Computed values

[LDA] niobia in I4/mmm (remark: doubtful: it includes the strain energy of another functional's geometry): formation energy per atom = -2.80 eV atom⁻¹ [measured: Nb2O5 (phase not stated): formation enthalpy = -1905 kJ/mol (298 K)]
[r²SCAN] ordered Si0.5Ge0.5 in Imm2, +0.5% biaxial strain in the (010) plane: directionally averaged hole effective mass (harmonic mean) = 0.155 m_e
[r²SCAN] W2SiC in P4/mmm, on the lattice of Ta2SiC: bulk modulus K = 189 GPa
[GGA-PBE] TiWSi4 in F222, +1.6% biaxial strain in the (001) plane, other dimensions held: DOS within ~0.2 eV of EF = 0.317 states/eV per atom, E_strain = 7.585 meV per atom, average in-plane stress (tensile positive) = 5.280 GPa
[HSEsol] TaVO5 in P2/m, +1% biaxial strain in the (001) plane: computed electronic band gap = 1.97 eV
[PBEsol+U] HfSnO4 in P-4m2: computed smallest valence-to-conduction band gap at the same k-point = 2.017 eV
[r²SCAN] IrAuGe2 in Pmn2_1: DOS within ~0.2 eV of EF = 0.302 states/eV per atom
[PW91] Al4AsPSb2 in Fmm2 (remark: doubtful: it includes the strain energy of another functional's geometry): E_rel (reference: Pm ordering, 46% unlike pairs) = -0.957 meV per atom